Relaxed structures from a DFT study of a Si vacancy near the interface of SiO2 on Si(001) (model 3)

They can include metastable forms and reference structures, such as a clean host or a free molecule. Learned potentials proposed many of the starting structures, and made any amorphous part.

A periodic cell (H12O138Si265), relaxed in HSE06:
415
Lattice="10.8886 10.8886 0 -10.8886 10.8886 0 0.5359 0.1607 30.0152" pbc="T T T"
O -8.075 8.181 0.195
O 2.828 8.186 0.193
O -2.564 2.695 0.294
O -2.567 13.594 0.295
Si 1.676 7.094 0.648
Si 1.66 17.978 0.645
Si -6.956 9.3 0.671
Si 3.947 9.306 0.666
Si -6.467 15.011 0.658
Si 4.415 14.999 0.664
Si -3.423 7.374 0.84
Si -1.722 9.112 0.803
Si -9.593 12.153 0.753
Si 1.297 12.17 0.753
Si 7.255 12.439 0.81
Si -3.636 12.451 0.815
Si -3.423 18.264 0.823
Si -1.733 19.991 0.785
Si -1.447 3.76 0.875
Si -1.452 14.662 0.874
Si 2.85 5.421 1.896
Si 2.828 16.299 1.892
Si -2.551 5.506 2.021
Si -5.322 8.196 1.999
Si 0.123 8.21 2.023
Si 5.592 8.208 1.993
Si -8.067 10.895 2.022
Si 2.837 10.91 2.011
Si -2.559 16.404 2.023
Si 0.092 19.087 2.014
Si -2.584 10.85 2.145
Si 8.309 10.837 2.14
Si 5.68 13.646 2.089
Si -5.211 13.662 2.093
Si 0.056 2.598 2.215
Si 0.053 13.505 2.211
Si 1.502 4.082 3.339
Si 4.248 6.766 3.32
Si -6.662 12.268 3.35
Si 4.185 17.653 3.332
Si -3.911 4.158 3.433
Si -1.156 6.791 3.405
Si -9.447 9.555 3.403
Si -4.049 9.56 3.436
Si 1.508 9.556 3.416
Si 4.235 12.264 3.366
Si 1.491 14.977 3.361
Si -3.905 15.057 3.447
Si -1.173 17.677 3.427
Si 6.855 9.562 3.456
Si 9.635 12.143 3.566
Si -1.246 12.16 3.559
Si -2.603 8.164 4.71
Si 2.941 8.167 4.736
Si -8.028 13.623 4.714
Si 2.86 13.623 4.721
Si 2.777 19.02 4.736
Si -2.603 19.054 4.749
Si -2.586 2.744 4.792
Si 0.197 5.449 4.752
Si -5.337 5.47 4.751
Si 0.161 10.84 4.843
Si -5.374 10.909 4.782
Si 5.556 10.936 4.812
Si -2.601 13.622 4.801
Si 0.151 16.313 4.788
Si -5.31 16.372 4.789
Si 0.134 21.715 4.879
Si -1.193 4.109 6.096
Si -3.964 6.83 6.096
Si 1.559 6.817 6.092
Si -6.742 9.509 6.086
Si -1.244 9.484 6.124
Si -3.979 12.244 6.114
Si 1.53 12.242 6.113
Si -9.388 12.27 6.109
Si 6.914 12.306 6.147
Si -1.2 14.947 6.146
Si -6.67 14.974 6.095
Si 4.189 15.002 6.096
Si 4.314 9.513 6.202
Si -3.926 17.714 6.167
Si 1.391 17.705 6.207
Si -1.284 20.382 6.194
Si -2.583 5.46 7.432
Si 0.156 8.143 7.445
Si -5.348 8.182 7.448
Si -5.359 13.565 7.446
Si 0.178 2.786 7.455
Si 2.923 5.488 7.469
Si -8.103 10.849 7.458
Si -2.603 10.874 7.459
Si 2.881 10.879 7.472
Si 8.31 10.963 7.504
Si 0.149 13.568 7.481
Si 5.558 13.671 7.469
Si -2.609 16.279 7.496
Si 2.827 16.346 7.48
Si 5.791 8.234 7.664
Si -0.097 18.982 7.666
Si -1.21 1.466 8.801
Si 1.545 4.124 8.809
Si -1.209 6.793 8.792
Si -3.987 9.536 8.809
Si 1.506 9.51 8.805
Si -6.725 12.215 8.783
Si -1.229 12.211 8.832
Si 4.225 12.278 8.791
Si -3.972 14.879 8.785
Si 1.488 14.947 8.815
Si 6.939 15.019 8.811
Si 4.187 17.72 8.83
Si 1.387 20.401 8.822
Si 4.304 6.832 8.85
Si 7.248 9.648 9.142
Si -1.546 17.587 9.143
Si -2.6 8.148 10.112
Si 10.946 10.92 10.145
Si -5.236 16.292 10.146
Si 0.158 5.45 10.156
Si 2.889 8.185 10.177
Si 0.146 10.848 10.174
Si -5.364 10.907 10.153
Si 5.598 10.99 10.182
Si -8.019 13.609 10.15
Si -2.6 13.568 10.192
Si 2.873 13.61 10.178
Si 8.284 13.671 10.193
Si 0.091 16.252 10.182
Si 5.576 16.366 10.169
Si 2.783 19.071 10.173
Si 9.255 9.572 11.125
Si -3.587 17.612 11.2
Si 1.483 1.366 11.492
Si -1.211 4.129 11.532
Si -3.941 6.828 11.518
Si 1.532 6.785 11.511
Si -1.256 9.477 11.481
Si -6.742 9.578 11.505
Si 4.274 9.573 11.497
Si -4.021 12.249 11.538
Si 1.554 12.193 11.503
Si -6.62 14.951 11.512
Si 4.206 15.017 11.522
Si 1.411 17.673 11.496
Si 6.838 12.398 11.575
Si -1.182 14.868 11.566
Si 5.805 8.166 12.586
Si -0.166 19.034 12.599
Si 8.181 10.9 12.743
Si 0.173 2.743 12.83
Si 0.091 8.092 12.824
Si -5.342 8.222 12.792
Si -2.677 10.81 12.794
Si 2.952 5.444 12.851
Si -2.577 5.479 12.904
Si -8.092 10.919 12.91
Si 2.902 10.891 12.927
Si 0.203 13.512 12.867
Si -2.546 16.277 12.856
Si 2.85 16.364 12.868
Si -5.341 13.626 12.968
Si 5.514 13.74 13.004
Si 4.42 6.883 14.046
Si 9.603 12.223 14.005
Si 1.287 20.323 13.971
Si 1.469 9.432 14.113
Si -1.281 12.147 14.056
Si 1.583 4.068 14.192
Si -4.026 9.512 14.229
Si 6.903 9.516 14.162
Si 1.555 14.923 14.198
Si -1.264 17.691 14.232
Si 4.24 17.785 14.17
Si -1.228 6.802 14.307
Si -3.931 15.022 14.291
Si 6.952 15.092 14.33
Si -6.722 12.273 14.351
Si 4.191 12.307 14.365
Si 10.846 10.757 15.334
Si 2.91 8.133 15.406
Si 0.017 10.728 15.389
Si 2.717 19.08 15.404
Si 0.217 5.388 15.54
Si -2.513 13.541 15.472
Si 8.364 13.569 15.465
Si 0.19 16.291 15.5
Si -5.146 5.795 15.637
Si 5.779 5.75 15.6
Si -2.65 8.191 15.619
Si 8.237 8.184 15.588
Si -5.334 10.886 15.647
Si 5.587 10.88 15.602
Si 3.034 2.961 15.727
Si 3.03 13.866 15.749
O -9.842 11.727 16.082
O 1.042 11.785 16.102
Si -0.781 3.634 16.711
Si -0.804 14.56 16.707
Si 4.213 4.631 16.812
Si 1.809 6.563 16.805
Si -6.949 9.611 16.811
Si 4.024 9.603 16.822
Si 9.368 9.756 16.847
Si 4.198 15.541 16.838
Si 1.752 17.463 16.809
Si -1.505 9.754 16.874
Si -3.641 12.04 16.88
Si 7.251 12.045 16.853
Si 0.807 1.989 17.199
O 2.32 2.587 17.207
Si -3.992 7.147 17.248
Si 6.904 7.123 17.225
Si 0.793 12.931 17.219
O 2.31 13.52 17.235
O 3.005 5.6 17.376
O -2.553 10.916 17.386
O 8.326 10.917 17.377
O 2.983 16.528 17.352
H 3.07 10.528 17.492
H -7.827 10.554 17.553
H -1.199 4.021 18.071
O 1.065 7.257 18.08
O 6.712 12.916 18.125
O -5.863 14.918 18.085
O 4.991 14.94 18.127
H -1.229 14.967 18.056
O 1.035 18.11 18.117
O -0.934 8.991 18.206
O -4.144 12.902 18.171
O -0.927 19.889 18.174
Si -5.569 8.533 18.337
Si 5.37 8.532 18.36
O 0.287 1.252 18.539
O 0.263 12.178 18.545
Si -4.588 14.302 18.845
Si 6.292 14.308 18.834
O -3.344 4.462 18.867
O -1.32 6.432 18.905
Si -0.267 7.677 18.887
O -3.342 15.347 18.894
O -1.343 17.341 18.93
Si -0.289 18.581 18.896
Si -2.896 6.019 19.109
Si -2.911 16.911 19.113
O -4.992 9.839 19.173
O 5.974 9.814 19.212
O -6.147 7.518 19.5
O 4.764 7.519 19.512
Si 0.021 1.248 20.128
Si 0.018 12.137 20.136
O -5.076 14.011 20.34
O 5.845 13.993 20.338
O 0.183 8.118 20.377
O 0.166 19.034 20.379
O -1.563 12.075 20.523
O 9.326 12.07 20.509
O 0.658 2.607 20.689
O -3.137 6.294 20.707
Si -5.262 10.398 20.674
Si 5.651 10.393 20.696
O -10.192 10.782 20.718
O 0.689 10.764 20.691
O -6.238 11.678 20.744
O 4.67 11.671 20.735
O 0.673 13.478 20.716
O -3.17 17.2 20.705
O -7.645 13.846 21.018
O 3.265 13.842 21.005
Si -6.322 7.661 21.11
Si 4.568 7.664 21.119
Si -6.181 13.227 21.209
Si 4.728 13.22 21.202
Si 0.044 9.419 21.328
O -3.853 10.859 21.288
O 7.041 10.872 21.338
Si 0.049 20.323 21.346
O 1.588 4.961 21.433
O 1.602 15.833 21.445
O 3.051 7.245 21.477
O -5.976 9.198 21.503
O 4.916 9.2 21.516
O 3.055 18.126 21.482
Si 1.775 3.341 21.582
O -1.54 9.678 21.565
O 9.357 9.694 21.597
Si -2.305 11.102 21.596
Si 8.595 11.119 21.611
Si 1.802 14.215 21.59
O -5.336 6.699 21.943
O 5.536 6.698 21.968
Si -3.852 6.107 22.157
Si -3.865 16.998 22.161
Si 2.337 6.075 22.333
Si 2.346 16.956 22.339
O -3.914 4.554 22.63
O -3.917 15.443 22.626
O 0.766 9.158 22.738
O -5.665 13.398 22.734
O 5.234 13.396 22.731
O 0.782 20.042 22.746
O 1.523 2.811 23.082
O 3.474 5.252 23.136
O -2.174 11.751 23.06
O 8.744 11.791 23.064
O 1.574 13.679 23.092
O 3.49 16.145 23.143
O -3.14 17.829 23.35
O 1.357 6.72 23.434
O -3.139 6.939 23.354
O 1.36 17.597 23.437
Si -4.685 14.371 23.578
Si 6.208 14.37 23.581
H 1.958 3.231 23.828
H 2.001 14.109 23.837
Si 0.668 8.088 23.939
Si 0.674 18.967 23.942
O -0.856 7.761 24.277
O -0.854 18.643 24.269
O -3.667 13.434 24.406
O 7.224 13.436 24.415
Si -2.801 12.073 24.503
Si 8.098 12.08 24.505
Si 3.927 5.101 24.667
Si -2.293 7.219 24.706
O -5.561 15.2 24.659
O 5.333 15.194 24.665
Si 3.934 15.986 24.675
Si -2.291 18.104 24.7
O -3.719 10.811 24.978
O 7.185 10.806 24.958
O 1.374 8.682 25.247
O 2.744 4.212 25.34
O 4.085 6.549 25.345
O 2.747 15.097 25.341
O 1.374 19.552 25.255
O 4.089 17.431 25.36
O -2.139 5.83 25.542
O -1.56 12.332 25.506
O 9.327 12.334 25.522
O -2.139 16.711 25.528
O -2.944 8.366 25.659
O 7.949 8.361 25.654
O -5.454 8.818 25.778
O 5.439 8.82 25.764
Si 6.884 9.549 25.945
H -8.034 10.601 25.916
H 2.852 10.613 25.925
Si -4.011 9.55 25.96
O 0.766 2.684 26.19
O 0.768 13.565 26.189
Si 4.543 7.643 26.445
Si -8.744 9.433 26.447
Si 2.144 9.44 26.446
Si -6.347 7.639 26.459
Si 2.042 3.563 26.642
Si -0.731 13.113 26.645
Si 2.043 14.447 26.642
Si -0.73 2.231 26.654
O -1.526 3.609 26.995
Si -1.905 5.191 27.011
O 3.227 8.369 27.049
O -1.527 14.492 26.985
Si -1.905 16.074 26.998
O -7.665 8.365 27.06
O 6.931 10.169 27.45
O -7.753 13.509 27.36
O 3.138 13.505 27.359
O -5.567 15.022 27.446
O -3.964 10.166 27.467
O 5.322 15.024 27.452
O 1.633 4.764 27.63
O -5.502 6.818 27.582
O 5.389 6.817 27.564
O 1.081 9.935 27.567
O 1.632 15.647 27.63
O 1.081 20.829 27.561
O -0.691 6.014 27.731
O -0.69 16.9 27.712
O -3.275 5.375 27.842
O -5.515 12.321 27.797
O 5.38 12.321 27.791
O -3.274 16.261 27.829
O -0.552 12.05 27.864
O 10.343 12.059 27.874
Si -6.308 13.705 28.047
Si 4.584 13.702 28.046
Si -4.853 16.325 28.12
Si 6.034 16.324 28.133
Si -4.734 11.104 28.54
Si 6.163 11.102 28.528
Si 0.585 5.51 28.601
Si 0.138 10.763 28.588
Si 11.025 10.761 28.585
Si 0.581 16.401 28.591
O -0.95 9.746 29.241
O 9.932 9.742 29.226
O 1.391 6.697 29.346
O 5.117 10.174 29.346
O 1.382 17.59 29.335
H -3.166 7.292 29.422
O -5.784 10.179 29.357
H -3.175 18.173 29.409
O -3.677 11.804 29.534
O 7.223 11.797 29.523
O -6.475 14.023 29.627
O 4.417 14.012 29.627
O 0.019 4.439 29.658
O 0.007 15.337 29.651
O -5.095 16.235 29.727
O 5.788 16.229 29.739
H 2.408 2.376 29.818
H 2.401 13.286 29.818
O -9.914 11.243 29.875
O 0.979 11.26 29.87

A periodic cell (H12O138Si265, charge -1, net moment 1 μB), relaxed in HSE06:
415
Lattice="10.8886 10.8886 0 -10.8886 10.8886 0 0.5359 0.1607 30.0152" pbc="T T T"
O -8.07 8.2 0.191
O 2.827 8.2 0.189
O -2.565 2.712 0.289
O -2.566 13.612 0.288
Si 1.677 7.108 0.647
Si 1.665 17.996 0.644
Si 1.3 1.29 0.744
Si -6.952 9.321 0.667
Si 3.945 9.322 0.666
Si -6.462 15.023 0.662
Si 4.415 15.011 0.663
Si -3.416 7.403 0.832
Si -1.722 9.141 0.808
Si 1.301 12.191 0.754
Si -3.632 12.469 0.818
Si 7.257 12.454 0.807
Si -3.419 18.278 0.824
Si -1.729 20.006 0.788
Si -1.45 3.78 0.872
Si -1.454 14.68 0.876
Si 2.853 5.433 1.895
Si 2.832 16.315 1.888
Si -2.557 5.524 2.015
Si -5.304 8.226 1.987
Si 0.108 8.218 2.011
Si 5.592 8.223 1.989
Si -8.059 10.924 2.012
Si 2.833 10.926 2.008
Si -2.555 16.422 2.029
Si 0.099 19.104 2.012
Si 8.31 10.854 2.139
Si -5.2 13.681 2.099
Si 5.678 13.659 2.085
Si 0.057 2.62 2.206
Si -2.571 10.89 2.162
Si 0.049 13.521 2.213
Si 1.507 4.094 3.341
Si -6.661 6.777 3.3
Si 4.244 6.785 3.318
Si -3.903 4.158 3.434
Si -1.16 6.795 3.407
Si -9.431 9.576 3.39
Si -4.033 9.588 3.438
Si 1.461 9.583 3.386
Si -6.653 12.288 3.352
Si 4.231 12.281 3.361
Si 1.487 14.994 3.359
Si -1.167 17.698 3.428
Si 6.853 9.578 3.453
Si -3.906 15.083 3.455
Si -1.26 12.228 3.598
Si 9.643 12.164 3.555
Si -5.325 5.474 4.747
Si -8.029 8.169 4.677
Si -2.599 8.177 4.711
Si 2.858 8.17 4.678
Si -8.018 13.641 4.719
Si 2.856 13.638 4.718
Si -2.599 19.074 4.747
Si -2.602 2.721 4.802
Si 0.173 5.43 4.758
Si 0.142 10.872 4.843
Si 5.532 10.937 4.801
Si -5.33 10.962 4.786
Si 0.17 16.348 4.791
Si -5.303 16.396 4.795
Si -2.58 13.73 4.867
Si 0.143 21.738 4.862
Si -1.197 4.065 6.111
Si -3.945 6.824 6.095
Si 1.522 6.816 6.083
Si -6.678 9.536 6.067
Si -1.256 9.51 6.128
Si 4.174 9.535 6.102
Si -9.368 12.272 6.105
Si -3.96 12.321 6.141
Si 1.486 12.296 6.113
Si -6.669 15.004 6.102
Si 4.218 14.986 6.094
Si 1.529 17.719 6.111
Si 6.939 6.88 6.174
Si 6.926 12.244 6.166
Si -1.254 20.394 6.175
Si -1.222 15.121 6.253
Si -2.583 5.431 7.434
Si 0.127 8.146 7.444
Si -5.311 8.192 7.444
Si -7.985 10.922 7.434
Si 0.135 2.695 7.481
Si 2.855 5.46 7.469
Si 5.56 8.239 7.511
Si -2.596 10.919 7.466
Si 2.816 10.903 7.45
Si 0.128 13.649 7.492
Si 5.561 13.625 7.466
Si -5.285 13.696 7.483
Si 2.877 16.352 7.466
Si 0.161 19.062 7.499
Si 8.233 10.815 7.553
Si -2.55 16.582 7.679
Si 1.5 4.068 8.807
Si -1.22 6.777 8.792
Si 4.208 6.824 8.828
Si 1.46 9.528 8.802
Si -9.332 9.553 8.768
Si -3.966 9.559 8.81
Si 9.654 12.199 8.824
Si -6.645 12.297 8.785
Si -1.241 12.275 8.841
Si 4.175 12.268 8.784
Si 1.498 15.004 8.82
Si 6.958 14.959 8.808
Si 4.246 17.706 8.825
Si -3.926 15.062 8.853
Si 6.949 9.412 9.01
Si -1.166 18.036 9.165
Si -2.597 8.149 10.112
Si 5.511 10.903 10.119
Si 0.118 21.666 10.136
Si 0.128 5.408 10.154
Si 5.59 5.5 10.205
Si 2.818 8.182 10.175
Si -5.326 10.942 10.157
Si 0.117 10.883 10.173
Si -8.025 13.595 10.16
Si 2.854 13.624 10.166
Si 8.288 13.572 10.18
Si -2.596 13.654 10.201
Si 5.614 16.325 10.164
Si 0.16 16.364 10.19
Si 2.865 19.065 10.172
Si -1.297 19.946 11.048
Si 7.006 6.973 11.37
Si -1.222 4.051 11.52
Si 4.231 4.086 11.519
Si -3.916 6.8 11.513
Si 1.481 6.762 11.509
Si -1.27 9.496 11.482
Si -6.68 9.581 11.507
Si 4.16 9.589 11.514
Si -9.386 12.181 11.469
Si 1.501 12.247 11.508
Si 6.884 12.198 11.504
Si -4.005 12.304 11.544
Si 4.278 14.933 11.513
Si -1.217 15.018 11.545
Si 1.586 17.616 11.544
Si 8.242 10.565 12.528
Si 0.062 18.924 12.732
Si 0.155 2.638 12.805
Si 0.054 8.082 12.82
Si -5.299 8.206 12.796
Si 5.545 8.172 12.753
Si -2.674 10.845 12.798
Si 0.156 13.606 12.84
Si -2.627 16.41 12.829
Si -2.57 5.425 12.89
Si 2.876 5.418 12.874
Si -8.041 10.904 12.916
Si 2.822 10.916 12.933
Si 5.579 13.595 12.949
Si 2.975 16.287 12.898
Si -5.342 13.668 12.973
Si 9.587 12.005 13.855
Si 1.415 20.288 14.047
Si 1.414 9.428 14.117
Si 6.888 9.466 14.149
Si -1.288 12.204 14.052
Si 1.527 4.005 14.184
Si 4.25 6.863 14.166
Si -4.006 9.518 14.23
Si 1.574 14.918 14.204
Si 4.315 17.748 14.192
Si -1.246 6.773 14.3
Si 6.967 14.997 14.285
Si -3.927 15.073 14.288
Si -1.236 17.657 14.261
Si -6.703 12.286 14.35
Si 4.192 12.271 14.354
Si 10.865 10.693 15.315
Si 8.384 13.42 15.325
Si -0.019 10.746 15.374
Si 0.189 5.354 15.54
Si 2.797 8.146 15.493
Si -2.529 13.569 15.486
Si 0.207 16.264 15.529
Si 2.805 19.033 15.458
Si -5.101 5.716 15.638
Si 5.739 5.749 15.622
Si -2.65 8.173 15.621
Si 8.237 8.157 15.582
Si -5.321 10.889 15.645
Si 5.599 10.853 15.594
Si 3.011 2.948 15.724
Si 3.039 13.835 15.743
O 1.002 0.85 16.05
O 1.047 11.744 16.115
Si -0.838 3.569 16.626
Si -0.789 14.531 16.727
Si 4.192 4.608 16.83
Si -6.905 9.606 16.838
Si 4.02 9.601 16.834
Si 9.373 9.722 16.834
Si 7.269 12.01 16.823
Si 4.211 15.5 16.841
Si 1.777 17.431 16.833
Si 1.763 6.529 16.851
Si -1.512 9.743 16.872
Si -3.637 12.036 16.882
Si 0.773 1.983 17.18
O 2.29 2.57 17.202
Si -3.989 7.114 17.245
Si 6.896 7.118 17.225
Si 0.806 12.9 17.221
O 2.325 13.483 17.233
O 2.984 5.579 17.392
O -2.56 10.902 17.396
O 8.342 10.889 17.373
O 3.005 16.488 17.374
H 3.131 10.571 17.53
H -7.818 10.535 17.558
H -1.406 3.922 17.939
O 6.773 12.925 18.084
O -5.896 14.877 18.107
H -1.191 14.934 18.087
O 4.996 14.898 18.136
O 1.053 18.074 18.143
O 1.043 7.185 18.156
O -0.924 8.974 18.2
O -4.151 12.882 18.182
O -0.914 19.856 18.163
Si -5.54 8.52 18.355
Si 5.371 8.526 18.363
O 0.263 1.242 18.525
O 0.286 12.157 18.56
Si -4.597 14.285 18.846
Si 6.307 14.277 18.831
O -3.357 4.455 18.917
O -1.339 6.416 18.937
Si -0.29 7.661 18.916
O -3.355 15.335 18.876
O -1.345 17.316 18.925
Si -0.286 18.551 18.893
Si -2.915 6.015 19.125
Si -2.919 16.897 19.101
O -4.94 9.809 19.207
O 5.969 9.807 19.227
O -6.137 7.511 19.517
O 4.766 7.51 19.518
Si 0.014 1.237 20.114
Si 0.021 12.128 20.143
O 5.858 13.918 20.326
O 0.147 8.117 20.406
O -5.06 14.003 20.354
O 0.15 19.011 20.383
O -1.564 12.067 20.52
O 9.322 12.072 20.513
O 0.67 2.586 20.678
O -3.165 6.32 20.719
Si -5.25 10.39 20.69
Si 5.645 10.377 20.711
O -10.205 10.764 20.698
O 0.687 10.759 20.714
O -6.227 11.672 20.741
O 0.668 13.47 20.733
O -3.172 17.179 20.7
O 4.638 11.636 20.767
O -7.635 13.838 21.021
O 3.266 13.838 20.991
Si 4.571 7.646 21.123
Si -6.33 7.664 21.121
Si -6.171 13.219 21.213
Si 4.72 13.194 21.201
O -3.856 10.862 21.328
O 7.031 10.883 21.345
Si 0.034 20.31 21.333
O 1.589 4.946 21.426
Si 0.035 9.421 21.353
O 1.601 15.828 21.446
O 3.05 7.236 21.479
O -5.987 9.201 21.517
O 4.934 9.173 21.537
O 3.043 18.13 21.482
Si 1.78 3.326 21.574
O -1.543 9.69 21.609
O 9.342 9.688 21.585
Si -2.305 11.115 21.612
Si 8.589 11.118 21.61
Si 1.807 14.21 21.589
O -5.357 6.704 21.973
O 5.533 6.668 21.969
Si -3.871 6.114 22.166
Si -3.862 16.982 22.156
Si 2.33 6.065 22.327
Si 2.337 16.956 22.337
O -3.929 4.555 22.62
O -3.906 15.431 22.636
O -5.662 13.39 22.742
O 5.219 13.395 22.729
O 0.768 20.042 22.737
O 0.772 9.157 22.756
O 1.524 2.799 23.076
O 3.465 5.249 23.138
O -2.168 11.794 23.062
O 8.75 11.779 23.066
O 1.599 13.677 23.096
O 3.483 16.149 23.143
O -3.137 17.825 23.34
O 1.338 6.704 23.422
O -3.154 6.938 23.367
O 1.348 17.597 23.433
Si -4.686 14.369 23.587
Si 6.199 14.369 23.572
H 1.959 3.223 23.82
H 2.02 14.119 23.836
Si 0.664 8.074 23.943
Si 0.667 18.971 23.936
O -0.865 7.76 24.272
O -0.858 18.652 24.273
O -3.679 13.436 24.432
O 7.221 13.437 24.399
Si -2.795 12.086 24.51
Si 8.098 12.084 24.502
Si 3.923 5.106 24.667
Si -2.299 7.218 24.712
O -5.564 15.208 24.658
O 5.328 15.194 24.66
Si 3.936 15.997 24.673
Si -2.296 18.107 24.695
O -3.698 10.809 24.974
O 7.182 10.813 24.96
O 1.377 19.562 25.242
O 2.742 4.215 25.34
O 4.08 6.555 25.344
O 1.372 8.645 25.258
O 2.746 15.118 25.346
O 4.105 17.444 25.348
O -2.139 5.828 25.541
O -1.552 12.348 25.508
O 9.325 12.348 25.519
O -2.142 16.717 25.526
O 7.938 8.364 25.646
O -2.944 8.363 25.67
O -5.45 8.835 25.782
O 5.432 8.829 25.76
Si 6.879 9.555 25.944
H -8.032 10.606 25.91
H 2.834 10.602 25.901
Si -4.002 9.557 25.964
O 0.768 2.689 26.194
O 0.773 13.583 26.19
Si 4.541 7.65 26.444
Si -8.744 9.439 26.439
Si 2.136 9.432 26.443
Si -6.342 7.65 26.455
Si 2.045 3.569 26.646
Si -0.725 13.129 26.647
Si 2.047 14.462 26.646
Si -0.73 2.238 26.655
O -1.525 3.616 26.999
Si -1.901 5.198 27.014
O -7.666 8.368 27.049
O -1.523 14.506 26.987
Si -1.901 16.087 26.999
O 3.228 8.375 27.054
O 6.928 10.173 27.449
O -7.746 13.518 27.362
O 3.145 13.518 27.355
O -5.564 15.035 27.445
O 5.329 15.036 27.446
O -3.952 10.182 27.466
O 1.079 20.835 27.549
O 1.637 4.773 27.629
O -5.498 6.828 27.577
O 5.393 6.827 27.559
O 1.069 9.937 27.554
O 1.637 15.659 27.637
O -0.684 6.026 27.72
O -0.684 16.915 27.704
O -3.27 5.389 27.844
O -5.503 12.335 27.791
O 5.386 12.332 27.78
O -3.27 16.273 27.83
O -0.547 12.066 27.863
O 10.341 12.063 27.87
Si -6.299 13.716 28.049
Si 4.592 13.713 28.042
Si -4.849 16.336 28.121
Si 6.038 16.336 28.132
Si -4.726 11.118 28.54
Si 6.165 11.114 28.527
Si 0.589 5.524 28.598
Si 0.146 10.778 28.584
Si 11.032 10.769 28.582
Si 0.583 16.419 28.594
O -0.948 9.777 29.247
O 9.94 9.754 29.227
O 1.397 6.709 29.34
O -5.782 10.191 29.344
O 5.114 10.192 29.343
O 1.387 17.61 29.329
H -3.156 7.322 29.412
H -3.163 18.183 29.409
O -3.673 11.815 29.538
O 7.227 11.812 29.515
O 0.014 4.453 29.648
O -6.461 14.03 29.628
O 4.426 14.022 29.621
O 0.003 15.359 29.652
O -5.094 16.248 29.725
O 5.788 16.242 29.735
H 2.4 2.406 29.806
O 1.013 11.279 29.844
H 2.396 13.331 29.837
O -9.895 11.259 29.859
